Simulation summary

* ordered Ga0.5Al0.5N (P3m1, no. 156), density: 18, kelvin: 300, masses: electron 0.25 hole 2.75: the equilibrium of donors and electrons EC − EF at room temperature 0.05 eV